Computed values

GeO2 (No. 46) | HSE | calculated largest energy gap near the Fermi level: 5.649 eV | calculated ε(lowest unoccupied) − ε(highest occupied): 5.649 eV; vs measured: GeO2 (amorphous): optical gap = 5.63 eV
K2HF (No. 166), point defect V_K^{0}, 52 atoms/cell | GGA-PBEsol | calculated largest energy gap near the Fermi level: 3.547 eV | calculated ε(lowest unoccupied) − ε(highest occupied): 0.000 eV